Computed values

CoPd2NiSi4 [Pm] (-2% biaxial strain in the (001) plane) was studied in MACE-MPA-0 (machine-learned potential), where its total energy per atom referenced to zero strain equals 10.13 meV per atom and its mean in-plane stress σ_∥ (positive = tensile) equals -6.267 GPa.

Within GAM, Bi2TeO6 [Cmce] (biaxially strained by -3% in the (100) plane) is found to have a total energy per atom referenced to zero strain of 19.17 meV per atom and a mean in-plane stress σ_∥ (positive = tensile) of -7.091 GPa.